Task: estimate the optB86b-vdW on r²SCAN geometries result for Pt diffusion by exchange with a vacancy in Re [P6<sub>3</sub>/mmc, no. 194] (substituting for Re, as a complex with a vacant Re site) (remark: not checked against measurements).
Answer: migration barrier (in all three dimensions) 2.15 eV, top of the highest hop in which the guest moves (above the lowest guest-vacancy pair) 2.15 eV and solute-vacancy binding energy (positive if they attract) 0.12 eV

Task: estimate the RPBE on r²SCAN geometries result for Ru diffusion by exchange with a vacancy in Ni<sub>3</sub>Si [Pm-3m, no. 221] (substituting for Ni, as a complex with a vacant Ni site) (remark: not checked against measurements; an upper bound; activation energies built on it missed their lab check).
Answer: migration barrier (in all three dimensions) 1.07 eV and top of the highest hop in which the guest moves (above the lowest guest-vacancy pair) 1.03 eV

Q: What does r²SCAN give for interstitial Au diffusion in Nb<sub>4</sub>N<sub>3</sub> [I4/mmm, no. 139] (remark: not checked against measurements)?
A: The migration barrier (within the (001) plane) is 3.42 eV, the upper bound on the migration barrier (in all three dimensions) is 4.00 eV and the solution energy at the highest saddle (against bulk Au) is 8.67 eV.

Task: estimate the RPBE result for diffusion of the pair of substitutional Cl and a vacancy on Ni sites along the (101) twin boundary in MnP-type NiSi (remark: not checked against measurements; a lower path may exist).
Answer: migration barrier (along [-101]) 2.19 eV

Q: What does RPBE on r²SCAN geometries give for Os diffusion by exchange with a vacancy in Ti [P6<sub>3</sub>/mmc, no. 194] (substituting for Ti, as a complex with a vacant Ti site) (remark: not checked against measurements; a lower path may be missing)?
A: The migration barrier (within the (001) plane) is 0.90 eV, the upper bound on the migration barrier (in all three dimensions) is 0.99 eV and the top of the highest hop in which the guest moves (above the lowest guest-vacancy pair) is 0.90 eV.

Q: What does r²SCAN give for Ca diffusion by exchange with a vacancy in TaN [P-62m, no. 189] (substituting for Ta, as a complex with a vacant Ta site) (remark: not checked against measurements; activation energies built on it missed their lab check)?
A: The migration barrier (within the (001) plane) is 3.73 eV, the upper bound on the migration barrier (in all three dimensions) is 4.14 eV and the top of the highest hop in which the guest moves (above the lowest guest-vacancy pair) is 1.54 eV.

Task: estimate the r²SCAN result for interstitial In diffusion in ZrSiO<sub>4</sub> [I4<sub>1</sub>/amd, no. 141] (path: the lowest for long-range travel along one line, charge +3) (remark: not checked against measurements).
Answer: migration barrier 0.21 eV

Q: What does PBEsol on r²SCAN geometries give for Nb diffusion by exchange with a vacancy in ScAl [Pm-3m, no. 221] (substituting for Sc, as a complex with a vacant Sc site) (remark: not checked against measurements; the whole cell distorts, so it may depend on the cell's size; activation energies built on it missed their lab check)?
A: The migration barrier (in all three dimensions) is 1.84 eV and the top of the highest hop in which the guest moves (above the lowest guest-vacancy pair) is 1.84 eV.